Computed values

HSE06 on r2SCAN geometries run on a-InGaZnO4 (low density, 4.75 g/cc), O atom (of those within 4 Å) whose 1s level changes most at an O vacancy (charge +2) (remark: such values missed their lab check; a learned potential made the glass; some sites aren't minima in HSE06; some sites include a lasting rearrangement of the glass) finished: 31-site mean of the magnitude of C_Q = eQV_zz/h for O-17 = 4.72 MHz, smallest absolute ¹⁷O NQCC (C_Q) of 31 oxygen sites = 1.72 MHz, maximum absolute nuclear quadrupole coupling constant C_Q of oxygen-17 among 31 sites = 6.92 MHz, 1σ variation over 31 sites in the unsigned ¹⁷O NMR quadrupolar coupling C_Q = 1.62 MHz, average absolute ¹⁷O quadrupole coupling constant C_Q for the 3 sites where O is bonded to 2 Ga and 1 Zn = 5.09 MHz, average absolute ¹⁷O quadrupole coupling constant C_Q for the 4 sites where O is bonded to 2 In and 1 Ga = 5.31 MHz